Task: estimate the r²SCAN+rVV10 result for HfZrPtSe6 (P3m1) (+0.5% biaxial strain in the (0001) plane).
Answer: strain perpendicular to the (0001) plane -0.364 %